The (0001) surface of Hg3Li (space group P63/mmc) (4.8 Å film) was studied in DFT-PBEsol (remark: doubtful), where its electronic density of states near the Fermi level (within about 0.2 eV) equals 0.606 states/eV per atom.
Within DFT-PBEsol, Sr3CaPb2Ti2O12 (space group P-4, tetragonal) (remark: doubtful: the cell and its end members may not have kept one structure) is found to have a mixing energy relative to Sr2PbTiO6 and Ca2PbTiO6 in the I4/m structure of 2.295 meV per atom.
Hf substituting for Ge in SnGeO4 (space group Cmmm) (1 in 4) was studied in DFT-PBEsol, where its lattice parameter a equals 6.578 Å, its lattice parameter b equals 6.605 Å, its c lattice constant equals 3.091 Å, its ⟨d⟩ from the doped site to its 6 NNs equals 2.068 Å and its atomic volume change ΔΩ/Ω0 equals 3.824 %.
Within DFT-PBE, Ca4PAsI2 (space group C2/m, monoclinic) is found to have an E_form of -1.46 eV atom⁻¹.
Within DFT-PBEsol, Ge5C3 (space group P-43m, cubic) is found to have a compression modulus of 137 GPa.
Cd3F2BrCl3 (space group Fmm2, orthorhombic) was studied in optB88-vdW, where its mixing energy relative to Cd3F2Br4 and Cd3F2Cl4 in the I4/mmm structure equals -1.080 meV per atom.
The (001) surface of NiCu (space group C2/m) (16.8 Å film) was studied in AM05 (remark: doubtful: it includes the strain energy of another functional's geometry), where its surface energy γ equals 2.51 J/m².
A 2D form of NiClI (space group R3m, rhombohedral) (2 ML) was studied in optB88-vdW, where its energy of cleavage equals 0.42 J/m².
Within DFT-PBEsol, the Li2SbNbO6(11-20) surface (space group R-3, rhombohedral) (5.1 Å thin film) is found to have a mean nearest-neighbour distance of 1.905 Å, an extent of the slab's atomic coordinates along the surface normal of 4.754 Å and a shortest interatomic distance d_min of 1.767 Å.
Cs3KBr4 (space group Im-3m, cubic) was studied in SevenNet-l3i5 (machine-learned potential) (remark: doubtful: the cell and its end members may not have kept one structure), where its mixing energy relative to KBr and CsBr in the Pm-3m structure equals 14.19 meV per atom.
Within DFT (r2SCAN), a silicon-on-antimony substitution in GaAlSbAs (space group R3m, rhombohedral) (1/7 substitution) is found to have a lattice parameter a of 4.130 Å, a c lattice constant of 20.55 Å, a ⟨d⟩ from the doped site to its 4 NNs of 2.405 Å and an atomic volume change ΔΩ/Ω0 of -2.096 %.
Cd4S3Te (space group Pmm2, orthorhombic) was studied in PW91, where its electron effective mass equals 0.08 mₑ.
the Ni4GeSi(100) surface (space group Pmn21, orthorhombic) (7.5 Å thin film) was studied in DFT-PBEsol, where its surface energy γ equals 2.00 J/m².
the HfMoN2(11-20) surface (space group P-6m2, hexagonal) (5.9 Å thin film) was studied in DFT (r2SCAN), where its surface energy γ equals 2.40 J/m².
Within DFT (LDA), C11b NbSi2 is found to have an electronic density of states near the Fermi level (within about 0.4 eV) of 0.344 states/eV per atom.
Within r2SCAN+rVV10, an oxygen-on-carbon substitution in Hf2CSn MAX phase (1/8 substitution) is found to have an electronic density of states near the Fermi level (within about 0.4 eV) of 0.335 states/eV per atom.